Simulation summary

According to rev-vdW-DF2, HCOOH(ad) on an Ir(211) slab preloaded with 1.6 acac ligands per nm² (1.82 nm² cell, acac: acetylacetonate) (remark: the layer rearranges into a lower form than its reference; the search may have missed a lower arrangement of the layer) has a shortest O–Ir bond length between adsorbate and surface of 2.14 Å, a longest O-C bond length in the adsorbate of 1.30 Å, a d(C–H) in the adsorbate of 1.10 Å and a d(O–H) in the adsorbate of 1.02 Å.